DFT results

Q: What does r2SCAN give for Pd2AgS [P21/c]?
A: The unscreened plasma frequency is 3.11 eV, the r.m.s. Fermi speed is 3.46 ×10⁵ m/s, the electrical resistivity times electron MFP is 19.1 ×10⁻¹⁶ Ω m², the ħω_p,min is 2.79 eV, the maximum plasma energy ħω_p is 3.40 eV and the ρ0λ along the best axis is 17.0 ×10⁻¹⁶ Ω m².

Task: estimate the r2SCAN result for LaRu2Ga2B [P4/mmm].
Answer: unscreened plasma frequency 2.63 eV, r.m.s. Fermi speed 4.31 ×10⁵ m/s, electrical resistivity times electron MFP 32.0 ×10⁻¹⁶ Ω m², ħω_p,min 2.62 eV, maximum plasma energy ħω_p 2.66 eV and ρ0λ along the best axis 30.8 ×10⁻¹⁶ Ω m²

Task: estimate the r2SCAN+rVV10 result for BaRhBi2 [Cmcm].
Answer: unscreened plasma frequency 3.06 eV, r.m.s. Fermi speed 4.79 ×10⁵ m/s, electrical resistivity times electron MFP 27.8 ×10⁻¹⁶ Ω m², ħω_p,min 2.05 eV, maximum plasma energy ħω_p 3.81 eV and ρ0λ along the best axis 19.5 ×10⁻¹⁶ Ω m²

Task: estimate the r2SCAN result for Cr2MnAuN [Pmm2].
Answer: unscreened plasma frequency 3.02 eV, r.m.s. Fermi speed 4.24 ×10⁵ m/s, electrical resistivity times electron MFP 23.7 ×10⁻¹⁶ Ω m², ħω_p,min 2.41 eV, maximum plasma energy ħω_p 3.49 eV and ρ0λ along the best axis 19.4 ×10⁻¹⁶ Ω m²

Task: estimate the r2SCAN+rVV10 result for MgAgBi [R3m].
Answer: unscreened plasma frequency 3.51 eV, r.m.s. Fermi speed 7.33 ×10⁵ m/s, electrical resistivity times electron MFP 31.2 ×10⁻¹⁶ Ω m², ħω_p,min 3.27 eV, maximum plasma energy ħω_p 3.94 eV and ρ0λ along the best axis 27.0 ×10⁻¹⁶ Ω m²

Q: What does r2SCAN+rVV10 give for CuAu2GeTe4 [I-4]?
A: The unscreened plasma frequency is 3.16 eV, the r.m.s. Fermi speed is 4.95 ×10⁵ m/s, the electrical resistivity times electron MFP is 26.1 ×10⁻¹⁶ Ω m², the ħω_p,min is 3.11 eV, the maximum plasma energy ħω_p is 3.19 eV and the ρ0λ along the best axis is 25.3 ×10⁻¹⁶ Ω m².

Task: estimate the r2SCAN result for MgGa5 [C2/m].
Answer: unscreened plasma frequency 9.45 eV, r.m.s. Fermi speed 13.6 ×10⁵ m/s, electrical resistivity times electron MFP 7.79 ×10⁻¹⁶ Ω m², ħω_p,min 9.10 eV, maximum plasma energy ħω_p 10.11 eV and ρ0λ along the best axis 7.03 ×10⁻¹⁶ Ω m²

Q: What does r2SCAN give for SrPt2ZnGa2 [P-3m1]?
A: The unscreened plasma frequency is 6.31 eV, the r.m.s. Fermi speed is 9.10 ×10⁵ m/s, the electrical resistivity times electron MFP is 12.1 ×10⁻¹⁶ Ω m², the ħω_p,min is 2.67 eV, the maximum plasma energy ħω_p is 7.49 eV and the ρ0λ along the best axis is 8.86 ×10⁻¹⁶ Ω m².

Q: What does r2SCAN give for Zr5Ga2Sb2 [Cmce]?
A: The unscreened plasma frequency is 2.24 eV, the r.m.s. Fermi speed is 2.44 ×10⁵ m/s, the electrical resistivity times electron MFP is 25.4 ×10⁻¹⁶ Ω m², the ħω_p,min is 2.13 eV, the maximum plasma energy ħω_p is 2.42 eV and the ρ0λ along the best axis is 22.1 ×10⁻¹⁶ Ω m².

Q: What does r2SCAN give for Sc2PtGe2 [C2/m]?
A: The unscreened plasma frequency is 2.87 eV, the r.m.s. Fermi speed is 2.96 ×10⁵ m/s, the electrical resistivity times electron MFP is 20.4 ×10⁻¹⁶ Ω m², the ħω_p,min is 2.47 eV, the maximum plasma energy ħω_p is 3.26 eV and the ρ0λ along the best axis is 15.3 ×10⁻¹⁶ Ω m².

Q: What does r2SCAN give for Sc3FeAl3Ge2 [P-62m]?
A: The unscreened plasma frequency is 0.85 eV, the r.m.s. Fermi speed is 1.69 ×10⁵ m/s, the electrical resistivity times electron MFP is 135 ×10⁻¹⁶ Ω m², the ħω_p,min is 0.74 eV, the maximum plasma energy ħω_p is 1.04 eV and the ρ0λ along the best axis is 84.6 ×10⁻¹⁶ Ω m².

Q: What does r2SCAN give for In8Bi [I4/mmm]?
A: The unscreened plasma frequency is 7.72 eV, the r.m.s. Fermi speed is 12.1 ×10⁵ m/s, the electrical resistivity times electron MFP is 10.6 ×10⁻¹⁶ Ω m², the ħω_p,min is 7.64 eV, the maximum plasma energy ħω_p is 7.88 eV and the ρ0λ along the best axis is 10.1 ×10⁻¹⁶ Ω m².

Q: What does r2SCAN give for NbMo [Cmmm]?
A: The unscreened plasma frequency is 8.17 eV, the r.m.s. Fermi speed is 8.50 ×10⁵ m/s, the electrical resistivity times electron MFP is 6.63 ×10⁻¹⁶ Ω m², the ħω_p,min is 7.96 eV, the maximum plasma energy ħω_p is 8.38 eV and the ρ0λ along the best axis is 6.18 ×10⁻¹⁶ Ω m².

Task: estimate the r2SCAN result for YNiRuP2 [I-4m2].
Answer: unscreened plasma frequency 3.40 eV, r.m.s. Fermi speed 3.54 ×10⁵ m/s, electrical resistivity times electron MFP 17.4 ×10⁻¹⁶ Ω m², ħω_p,min 2.73 eV, maximum plasma energy ħω_p 4.44 eV and ρ0λ along the best axis 11.0 ×10⁻¹⁶ Ω m²

Q: What does r2SCAN give for CrMn5Fe2 [I4/mmm]?
A: The unscreened plasma frequency is 2.71 eV, the r.m.s. Fermi speed is 3.21 ×10⁵ m/s, the electrical resistivity times electron MFP is 26.5 ×10⁻¹⁶ Ω m², the ħω_p,min is 2.62 eV, the maximum plasma energy ħω_p is 2.75 eV and the ρ0λ along the best axis is 26.4 ×10⁻¹⁶ Ω m².

Task: estimate the r2SCAN result for Sr8ZnGa2 [C2/m].
Answer: unscreened plasma frequency 1.53 eV, r.m.s. Fermi speed 2.71 ×10⁵ m/s, electrical resistivity times electron MFP 61.9 ×10⁻¹⁶ Ω m², ħω_p,min 1.15 eV, maximum plasma energy ħω_p 1.79 eV and ρ0λ along the best axis 49.1 ×10⁻¹⁶ Ω m²

Task: estimate the r2SCAN+rVV10 result for BiNi2Te2 [R-3m].
Answer: unscreened plasma frequency 5.64 eV, r.m.s. Fermi speed 6.19 ×10⁵ m/s, electrical resistivity times electron MFP 10.0 ×10⁻¹⁶ Ω m², ħω_p,min 4.30 eV, maximum plasma energy ħω_p 6.20 eV and ρ0λ along the best axis 8.51 ×10⁻¹⁶ Ω m²

Task: estimate the r2SCAN+rVV10 result for NiCoSe4 [C2/m].
Answer: unscreened plasma frequency 3.80 eV, r.m.s. Fermi speed 5.39 ×10⁵ m/s, electrical resistivity times electron MFP 19.9 ×10⁻¹⁶ Ω m², ħω_p,min 2.96 eV, maximum plasma energy ħω_p 4.25 eV and ρ0λ along the best axis 15.8 ×10⁻¹⁶ Ω m²

Q: What does r2SCAN give for Zr2NiN [Cmcm]?
A: The unscreened plasma frequency is 3.90 eV, the r.m.s. Fermi speed is 3.43 ×10⁵ m/s, the electrical resistivity times electron MFP is 12.9 ×10⁻¹⁶ Ω m², the ħω_p,min is 3.23 eV, the maximum plasma energy ħω_p is 4.36 eV and the ρ0λ along the best axis is 11.2 ×10⁻¹⁶ Ω m².

Task: estimate the r2SCAN result for Ba2GaSn4 [P2_1/m].
Answer: unscreened plasma frequency 2.32 eV, r.m.s. Fermi speed 5.17 ×10⁵ m/s, electrical resistivity times electron MFP 49.3 ×10⁻¹⁶ Ω m², ħω_p,min 1.40 eV, maximum plasma energy ħω_p 3.27 eV and ρ0λ along the best axis 26.3 ×10⁻¹⁶ Ω m²

Task: estimate the r2SCAN result for La2Pd3CuGe4 [P-4m2].
Answer: unscreened plasma frequency 4.77 eV, r.m.s. Fermi speed 6.13 ×10⁵ m/s, electrical resistivity times electron MFP 13.7 ×10⁻¹⁶ Ω m², ħω_p,min 3.51 eV, maximum plasma energy ħω_p 5.29 eV and ρ0λ along the best axis 11.3 ×10⁻¹⁶ Ω m²

Task: estimate the r2SCAN result for TaVB3 [Cmcm].
Answer: unscreened plasma frequency 4.82 eV, r.m.s. Fermi speed 4.73 ×10⁵ m/s, electrical resistivity times electron MFP 10.9 ×10⁻¹⁶ Ω m², ħω_p,min 4.29 eV, maximum plasma energy ħω_p 5.26 eV and ρ0λ along the best axis 9.13 ×10⁻¹⁶ Ω m²

Q: What does r2SCAN give for W3P [I-42m]?
A: The unscreened plasma frequency is 2.86 eV, the r.m.s. Fermi speed is 2.82 ×10⁵ m/s, the electrical resistivity times electron MFP is 18.3 ×10⁻¹⁶ Ω m², the ħω_p,min is 2.67 eV, the maximum plasma energy ħω_p is 3.21 eV and the ρ0λ along the best axis is 14.1 ×10⁻¹⁶ Ω m².

Q: What does r2SCAN give for Hf2CoSb [P21/m]?
A: The unscreened plasma frequency is 2.44 eV, the r.m.s. Fermi speed is 2.96 ×10⁵ m/s, the electrical resistivity times electron MFP is 26.0 ×10⁻¹⁶ Ω m², the ħω_p,min is 2.10 eV, the maximum plasma energy ħω_p is 2.61 eV and the ρ0λ along the best axis is 22.9 ×10⁻¹⁶ Ω m².